* USn in #141: PBEsol frequency of the lowest Γ-point optical mode (negative values denote imaginary frequencies) 33.73 cm^-1
* ZrCu4Mg in F-43m: PBEsol frequency of the lowest Γ-point optical mode (negative values denote imaginary frequencies) 114.9 cm^-1
* Ca2MnS3 in #164: MACE-MPA-0 (machine-learned potential) (remark: not the ground state) frequency of the lowest Γ-point optical mode (negative values denote imaginary frequencies) 73.34 cm^-1
* Ti6CuGa2 in #189: MACE-MPA-0 (machine-learned potential) frequency of the lowest Γ-point optical mode (negative values denote imaginary frequencies) 99.53 cm^-1
* SrCuOF in P4/nmm: PBEsol frequency of the lowest Γ-point optical mode (negative values denote imaginary frequencies) -262.4 cm^-1
* Co3Mo2Al in P4/mmm: PBEsol frequency of the lowest Γ-point optical mode (negative values denote imaginary frequencies) 119.5 cm^-1
* Fe2CoB2 in P4/mbm: SevenNet-0 (machine-learned potential) (remark: doubtful: it relaxed to a cell whose proportions differ from the given one's by over 8%) frequency of the lowest Γ-point optical mode (negative values denote imaginary frequencies) 124.9 cm^-1
* Ti5In3 in Cmmm: PET-OMat-S (machine-learned potential) frequency of the lowest Γ-point optical mode (negative values denote imaginary frequencies) 84.03 cm^-1
* TiCu6Al5 in #65: PET-MAD-S 1.6 (machine-learned potential) (remark: doubtful: it relaxed to a cell whose proportions differ from the given one's by over 8%) frequency of the lowest Γ-point optical mode (negative values denote imaginary frequencies) 72.52 cm^-1
* LaCr2Si2 in #139: MACE-MPA-0 (machine-learned potential) (remark: not the ground state; doubtful: it relaxed to a cell whose proportions differ from the given one's by over 8%) frequency of the lowest Γ-point optical mode (negative values denote imaginary frequencies) 30.39 cm^-1
* FeCo2Ni in #119: r2SCAN frequency of the lowest Γ-point optical mode (negative values denote imaginary frequencies) 199.7 cm^-1
* Na2SiSe3 in #14: MACE-MPA-0 (machine-learned potential) frequency of the lowest Γ-point optical mode (negative values denote imaginary frequencies) 36.15 cm^-1
* CuGa2Te4 in I-42m, started as Fmm2: HSE06 frequency of the lowest Γ-point optical mode (negative values denote imaginary frequencies) 60.57 cm^-1
* Cs2TeI6 in Fm-3m: r2SCAN+D3(BJ)-ATM frequency of the lowest Γ-point optical mode (negative values denote imaginary frequencies) 14.03 cm^-1, average high-frequency dielectric constant 5.056, zero-frequency electronic refractive index (directional average) 2.248, birefringence Δn (ne − no) 0.000
* YCoGeSi in #63: PET-OMat-S (machine-learned potential) frequency of the lowest Γ-point optical mode (negative values denote imaginary frequencies) 50.22 cm^-1
* Ba3CaRu2S9 in #164: MACE-MPA-0 (machine-learned potential) frequency of the lowest Γ-point optical mode (negative values denote imaginary frequencies) -129.3 cm^-1